DFT results

crystal & space group & method & result & experiment \\
\hline
LaAu3C3 & P-3m1 & DFT (r2SCAN) & ρ 10.42 g/cc; E$_{compound}$ − E$_{competing}$ phases 63 meV/atom; E$_{coh}$ 5.67 eV per atom; total density of states (TDOS) at E$_F$ 0.25 per eV per atom & - \\
1T-TiS$_2$ & P-3m1, no. 164 & hybrid DFT (HSE06) & calculated E$_{gap}$ 0.5 eV & band gap 0.3 eV (CdI2 type, single crystal) \\
BeP$_2$ (beryllium phosphide) & I4$_1$/amd, no. 141 & r2SCAN+rVV10 & ρ 2.52 g/cc; E$_{coh}$ 4.00 eV per atom; total density of states (TDOS) at E$_F$ 0.01 per eV per atom & BeP2 (phase not stated): density 2.49 g/cm³ \\
TiIrF$_5$ (titanium iridium fluoride) & P-1, no. 2 & r2SCAN+U & ΔE$_f$ -2.8 eV per atom & - \\